At the rSCAN level, S substituting for C in Hf2TlC [P63/mmc] (25% S) shows a density of states within about 0.4 eV of the Fermi level of 0.346 states/eV per atom.
At the PBEsol level, Zn_{Al} (site 4 of 4) in orthorhombic TiNb₂Al₉ [Fmmm] (1 out of 27) shows a density of states within about 0.4 eV of the Fermi level of 0.317 states/eV per atom.
According to r2SCAN+rVV10, tetragonal NbNi₂Al [P4/mmm] has a density of states within about 0.2 eV of the Fermi level of 0.668 states/eV per atom and a mean Fermi velocity of 4.326 10⁵ m/s.
According to rev-vdW-DF2, monoclinic ordered Ba₀.₅Ca₀.₅B₂F₈ [C2/m] (remark: doubtful) has a hole mass (harmonic mean over directions) of 5.794 m_e.
According to MACE-MPA-0 (machine-learned potential), monoclinic Zr₄CoNiPt₂ [Pm] has an energy of formation of -0.7 eV per atom.
According to r2SCAN, orthorhombic MgCu₂SiTe₄ [Pmn2₁] has a volume of 28 Å³ per atom.
According to r2SCAN, Co5Ge [Cmmm] has a density of states within about 0.4 eV of the Fermi level of 0.699 states/eV per atom, a spin polarisation near the Fermi level of -54.13 % and a largest spin moment on one atom of 1.812 μB.
According to PBEsol, tetragonal Ca₆VS₇O [I4mm] has a volume of 22 Å³ per atom.
According to r2SCAN, a (11-20) slab of rhombohedral ordered Sn₀.₄Ge₀.₆Se₀.₂Te₀.₈ [R3m] (film 4.3 angstroms in thickness) has a surface energy of 0.2 J/m².
At the r2SCAN level, a (110)-cut slab of Ca₂Pd₃ (thickness ~9 Å, Sr replacing the outermost Ca atoms) shows a work function of 3.1 eV.
According to BEEF-vdW, a neutral Si vacancy in LaZnSi [I41md] (30-atom cell) has a density of states within about 0.4 eV of the Fermi level of 0.667 states/eV per atom.
According to HSE06, a neutral Ir-on-Ni antisite in RuIr6Ni [P4/mmm] (32-atom cell) has a density of states within about 0.4 eV of the Fermi level of 0.728 states/eV per atom.